## α-cristobalite SiO2(101) with 4.9 single silanols per nm², band of the O-H stretch of weakly hydrogen-bonded OH bonded to Si (one mode per cell) at the reacting site after the step O-H* + Hf(MeCp)2Me(OMe) → O-Hf(MeCp)Me(OMe)* + MeCpH, 1.6 nm² cell
PBEsol results
remark: the product may have lower forms
d_avg of the bonds involved in the stretching mode: 0.978 Å